Crystal & Case & Theory & Remark & Result \\
\hline
W(NtBu)2(NMe2)2 adsorbed on bare GaAs(110) & molecular adsorption, coverage 0.55 nm⁻² & HSE06-D3//r²SCAN+rVV10 & the same calculation in r2SCAN+rVV10 missed its lab check & adsorption energy E_ads (negative = exothermic) -1.72 eV \\
AlH2Br on the Al-terminated (110) surface of D0₂₃ ZrAl3 & - & r²SCAN+rVV10//rev-vdW-DF2 & the same calculation in rev-vdW-DF2 missed its lab check & E_ads (negative if bound) -2.45 eV; reaction energy of formation from solid aluminum, gaseous HBr and gaseous H2 -2.55 eV \\